Simulation summary

According to PBEsol ΔSCF on r2SCAN+rVV10 geometries, a surface Ta atom (bonded to 5 N, and to O of the adsorbate; 0.5 Å below the adsorbate-free surface's top heavy atom; one of 2 alike) beside intact adsorbed O2 on clean cubic TaN(100) in a distorted geometry (adsorption density 0.65 nm⁻²) (remark: its lab check passed, but had no case like this; the thin slab distorts; the surface is metastable, as it has a lower form; the slab is probably too thin, so it may be 0.4 eV off; its calibration, in a metal, may not carry over; at best metastable, as a reacted form is lower) has a core-level Ta 4f7/2 binding energy (from the Fermi level, calibrated to one measured line) of 23.71 eV. According to r2SCAN ΔSCF on r2SCAN+rVV10 geometries, a Ta atom (in C10H31N5Ta; bonded to 5 N, and to O of the surface) of reacted Ta(NMe2)5 (turned into C10H31N5Ta (with H from the slab, on O)) on a-Al2O3 functionalized with OH at 7.2 groups/nm² (adsorption density 0.45 nm⁻²) (remark: its lab check passed, but had no case like this; one small patch, and a learned potential made the glass; the surface is metastable, as it has a lower form; its calibration, in a metal, may not carry over; other products may be lower; less sure for a transition metal in a compound) has a core-level Ta 4f7/2 binding energy (from the vacuum level of the adsorbate-free surface, calibrated to one measured line) of 29.85 eV. At the RPBE ΔSCF on r2SCAN+rVV10 geometries level, a Ta atom (in C8H24N4Ta; bonded to 4 N, and to Rh of the surface) of reacted Ta(NMe2)5 (split into C8H24N4Ta (on Rh) and C2H6N (on Rh)) on bare (111)-oriented rhodium surface (adsorption density 1.01 nm⁻²) (remark: its lab check passed, but had no case like this; its calibration, in a metal, may not carry over; other products may be lower; less sure for a transition metal in a compound) shows a core-level Ta 4f7/2 binding energy (from the Fermi level, calibrated to one measured line) of 23.85 eV. According to r2SCAN ΔSCF on r2SCAN+rVV10 geometries, a surface Ta atom (bonded to 10 Ta, and to Al of the adsorbate; level with the adsorbate-free surface's top heavy atom; one of 2 alike) beside reacted AlCl3 (split into Al (on Ta) and 3 × Cl (on Ta)) on bare (110)-oriented tantalum surface (adsorption density 0.81 nm⁻²) (remark: its lab check passed, but had no case like this; other products may be lower) has a core-level Ta 4f7/2 binding energy (from the Fermi level, calibrated to one measured line) of 21.68 eV, a core-level Ta 4f7/2 binding-energy shift (relative to the substrate's own line) of 0.11 eV, an initial-state part of the Ta 4f7/2 shift (relative to the substrate's own line) of 0.17 eV and a final-state (screening) part of the Ta 4f7/2 shift (relative to the substrate's own line) of -0.06 eV. According to HSE06 ΔSCF on r2SCAN+rVV10 geometries, a Ta atom (in Cl4Ta; bonded to 4 Cl, and to 2 O of the surface) of the adsorbed product of the step O-H* + TaCl5 → O-TaCl4* + HCl on hydroxylated (001) face of monoclinic-phase HfO2 bearing 7.6 bridging OH groups per square nanometer (adsorption density 0.95 nm⁻²) (remark: its lab check passed, but had no case like this; its calibration, in a metal, may not carry over; the product may have lower forms; less sure for a transition metal in a compound) has a core-level Ta 4f7/2 binding energy (from the vacuum level of the adsorbate-free surface, calibrated to one measured line) of 31.71 eV. According to PBEsol ΔSCF on r2SCAN+rVV10 geometries, a Ta atom (in C8H24N4Ta; bonded to 4 N, and to 2 W of the surface) of reacted Ta(NMe2)5 (split into C8H24N4Ta (on W) and C2H6N (on W)) on bare W(110) (coverage 0.88 per nm²) (remark: its lab check passed, but had no case like this; its calibration, in a metal, may not carry over; other products may be lower; less sure for a transition metal in a compound) has a core-level Ta 4f7/2 binding energy (from the Fermi level, calibrated to one measured line) of 23.22 eV. At the HSE06 ΔSCF on r2SCAN+rVV10 geometries level, a surface Ta atom (bonded to 5 O; 3.6 Å below the surface's top heavy atom; one of 4 alike) of a-Ta2O5 functionalized with OH at 4.7 groups/nm² (remark: its lab check passed, but had no case like this; one small patch, and a learned potential made the glass; the surface is metastable, as it has a lower form; its calibration, in a metal, may not carry over; less sure for a transition metal in a compound) shows a core-level Ta 4f7/2 binding energy (from the vacuum level, calibrated to one measured line) of 31.02 eV. According to r2SCAN ΔSCF on r2SCAN+rVV10 geometries, a Ta atom (bonded to 5 Cl, and to O of the surface) of intact adsorbed TaCl5 on Si(100)-2×1 surface saturated with H–Si–Si–OH dimers, all oriented the same way within a row (adsorption density 0.85 nm⁻²) (remark: its lab check passed, but had no case like this; its calibration, in a metal, may not carry over; less sure, as electrons probably drifted into a level that the hole pulls down; less sure for a transition metal in a compound) has a core-level Ta 4f7/2 binding energy (from the vacuum level of the adsorbate-free surface, calibrated to one measured line) of 31.02 eV. According to RPBE ΔSCF on r2SCAN+rVV10 geometries, a Ta atom (bonded to 5 O) of gaseous pentamethoxotantalum (Ta(OMe)5) (isolated molecule) (remark: its lab check passed, but lacked some of these elements; its calibration, in a metal, may not carry over; less sure for a transition metal in a compound) has a core-level Ta 4f7/2 binding energy (from the vacuum level, calibrated to one measured line) of 30.92 eV. According to r2SCAN ΔSCF on r2SCAN+rVV10 geometries, a Ta atom (bonded to 5 Cl, and to N of the surface) of intact adsorbed TaCl5 on β-Si3N4(0001) with 6.0 NH2 and 6.0 NH per nm² (coverage 0.67 per nm²) (remark: its lab check passed, but had no case like this; its calibration, in a metal, may not carry over; a bond of the surface opens; less sure, as electrons probably drifted into a level that the hole pulls down; less sure for a transition metal in a compound) has a core-level Ta 4f7/2 binding energy (from the vacuum level of the adsorbate-free surface, calibrated to one measured line) of 29.89 eV.